DFT results

La2Pd3Ga2 (Cmcm); DFT (r2SCAN); net moment 0.00 μB/atom
LaCu4 (I-4m2); DFT (r2SCAN); spin polarisation of the current, negative for the minority spin 0.00 %; lowest plasma frequency of any direction 1.82 eV; highest plasma frequency of any direction 1.88 eV; resistivity times mean free path 35.7 10⁻¹⁶ Ω m²; resistivity times mean free path, along the best axis 32.9 10⁻¹⁶ Ω m²; resistivity times mean free path, along the worst axis 37.3 10⁻¹⁶ Ω m²
PmTiNbO6 (P312), (2-1-12) surface, slab: large; the study of adsorption in HSE06+D4 (starting from r²SCAN's structures); adsorption energy of CO by HSE06+D4 -0.60 eV
Co5Al3 (Cmmm); DFT (r2SCAN); shear modulus 115 GPa; Young's modulus 287 GPa
Ti3TlN (Pm-3m); DFT (r2SCAN); volume 14.9 Å³/atom
BaPd3Cu2 (P6/mmm), (11-20) surface; r²SCAN+rVV10; work function 3.75 eV
K2SrCdSb2 (Pmc21); r²SCAN+rVV10; shear modulus 16 GPa; Young's modulus 41 GPa
WSeS (P-3m1); HSE06+D3; net moment 0.00 μB/atom